Task: estimate the RPBE on rescaled r2SCAN geometries (VASP) result for Cu substituting for Ag at the (111) coherent twin boundary in Ag in Fm-3m (referenced to the corresponding site in the bulk crystal) (remark: not checked against measurements).
Answer: E_site at d = 0.0 Å from the fault center (hexagonal layer) 0.002 eV and relative energy of the site with local cubic stacking at a distance of 2.4 Å from the middle of the fault 0.002 eV